Formula & Symmetry & Case & Method & Remark & Result \\
\hline
CuInO$_{2}$ (copper indium oxide) & P4mm & under 2 GPa pressure & PBE & doubtful & longest distance from O to its first shell of neighbours 2.288 Å \\
Bi4AsO4I & C2/m & +1.5% uniaxial strain along [100] & PBEsol & - & longest distance from O to its first shell of neighbours 2.398 Å; mean transverse strain -0.328 % \\
IrPtO$_{4}$ & Cmmm & ε_[100] = +1%, uniaxial & PBE & - & longest distance from O to its first shell of neighbours 2.036 Å; mean transverse strain -0.176 % \\
BaSrCuO$_{3}$ & Imm2 & under biaxial strain of +1% in the (001) plane & PBE & - & longest distance from O to its first shell of neighbours 2.071 Å; strain normal to the (001) plane -0.725 % \\
NbOsO$_{4}$ & Cmmm & uniaxial [100] strain of +2%, laterally clamped & r²SCAN & doubtful & longest distance from O to its first shell of neighbours 2.044 Å \\
Li$_{2}$PdO$_{2}$ & Immm & under biaxial strain of +3% in the (100) plane & PBE & - & longest distance from O to its first shell of neighbours 2.068 Å; strain normal to the (100) plane -1.463 % \\
ScTaO$_{4}$ (scandium tantalate) & Cmc2$_{1}$ & under 15 GPa pressure & PBEsol & - & longest distance from O to its first shell of neighbours 2.155 Å; change in volume -11.21 % \\
CuSnO$_{2}$ & Imma & - & PBEsol & - & longest distance from O to its first shell of neighbours 1.931 Å \\
monoclinic barium bismuthate & C2/m & under biaxial strain of +2.4% in the (010) plane & r²SCAN & - & longest distance from O to its first shell of neighbours 2.365 Å; strain normal to the (010) plane -1.857 % \\
RuW$_{2}$NbO$_{8}$ & Cmmm & ε_[001] = +3%, uniaxial & PBEsol & - & longest distance from O to its first shell of neighbours 2.086 Å; mean transverse strain -0.926 % \\
ordered Hf$_{0.5}$Ti$_{0.5}$O$_{2}$ & Pnc2 & under biaxial strain of +1.2% in the (001) plane & PBE & - & longest distance from O to its first shell of neighbours 2.246 Å; strain normal to the (001) plane -1.236 % \\
LaYO$_{3}$ (lanthanum yttrium oxide) & Cm & under biaxial strain of -1% in the (001) plane & LDA & - & longest distance from O to its first shell of neighbours 2.577 Å; strain normal to the (001) plane 0.808 % \\
AuAlSb4O12 & P2/m & -1.6% biaxial strain in the (010) plane & PBE & - & longest distance from O to its first shell of neighbours 2.200 Å; strain normal to the (010) plane 1.520 % \\
BaSrZr$_{2}$O$_{6}$ & Pmm2 & under biaxial strain of +0.75% in the (001) plane & r²SCAN & - & longest distance from O to its first shell of neighbours 2.132 Å; strain normal to the (001) plane -0.416 % \\
GeSi$_{2}$O$_{6}$ & C2 & ε_[100] = -1%, uniaxial & PBE & - & longest distance from O to its first shell of neighbours 1.769 Å; mean transverse strain 0.189 % \\
Ti2SnO6 & C2 & +1% biaxial strain in the (001) plane & r²SCAN & - & longest distance from O to its first shell of neighbours 1.943 Å; strain normal to the (001) plane -0.083 % \\
Ge2N2O & Cmc21 & -2% biaxial strain in the (010) plane & PBE & - & longest distance from O to its first shell of neighbours 1.788 Å; strain normal to the (010) plane 0.798 % \\
ordered Mg$_{0.25}$Zn$_{0.75}$O & Cc & under biaxial strain of -1% in the (001) plane & r²SCAN & - & longest distance from O to its first shell of neighbours 1.988 Å; strain normal to the (001) plane 1.103 % \\
MgCdSn$_{2}$O$_{6}$ & Cm & ε_[100] = -1%, uniaxial & PBE & - & longest distance from O to its first shell of neighbours 2.251 Å; mean transverse strain 0.336 % \\
Ta$_{3}$SbO$_{10}$ & Pmm2 & ε_[001] = +1.2%, uniaxial & PBEsol & - & longest distance from O to its first shell of neighbours 2.244 Å; mean transverse strain -0.331 % \\
CdSnSiGeO$_{7}$ & P1 & ε_[010] = +1.2%, uniaxial & r²SCAN & - & longest distance from O to its first shell of neighbours 1.766 Å; mean transverse strain -0.443 % \\
BaMgTe$_{2}$O$_{7}$ & Ama2 & - & r²SCAN & - & longest distance from O to its first shell of neighbours 2.046 Å \\
HfZr$_{2}$O$_{6}$ & C2 & ε_[100] = +1.2%, uniaxial & PBEsol & - & longest distance from O to its first shell of neighbours 1.959 Å; mean transverse strain -0.417 % \\
MgCu2O3 & Pmmn & -1.5% biaxial strain in the (001) plane & PBEsol & - & longest distance from O to its first shell of neighbours 2.182 Å; strain normal to the (001) plane 1.563 % \\